Simulation summary

Crystal	Symmetry	Case	Method	Volume [Å³ per atom]
SmV2Ga2Al8	Cmcm, orthorhombic	-	PBE	17.3
Sc2AlBN4	P3m1, trigonal	at a pressure of 8 GPa	SevenNet-l3i5 (machine-learned potential)	10.9